Calculated properties

Crystal  Space group  System  Theory  Remark  Substitutional energy [eV]
Tl6SI4  P4/mnc  substitutional cadmium impurity at the thallium site (Cd_Tl) (site 1 of 2), substitution level 1/24  MACE-MPA-0 (machine-learned potential)  -  0.80
Ti2AgAl3  R-3m  substitutional silicon impurity at the aluminum site (Si_Al), substitution level 1/12  rMS-RPBEl  doubtful: it includes the strain energy of another functional's geometry  0.09